| Compound | Space group | Theory | net magnetic moment μ [μB per atom] | experiment |
|---|---|---|---|---|
| Fe3Co | P4/nmm | EV93 | 2.39 | Fe3Co (phase not stated): saturation moment per atom = 2.5 μB (approximate peak value of Fe-Co alloys near this composition) |